First-principles data

r2SCAN meta-GGA run on Ca2Pd3As in R-3m finished: lowest zone-center optical phonon frequency (negative if imaginary) = 77.09 1/cm